| crystal | symmetry | system | theory | result |
|---|---|---|---|---|
| tetragonal Rb2MgBr2Cl2 | I4/mmm, No. 139 | constrained to the Cs2MgBr2Cl2 lattice | r2SCAN+SOC | calculated direct band gap 4.744 eV |
| Li2PbSnS2Se2 | P2 | -0.75% biaxial strain in the (001) plane | HSE | calculated direct band gap 2.779 eV; strain energy 0.416 meV/atom; mean in-plane stress (negative in compression) -0.322 GPa |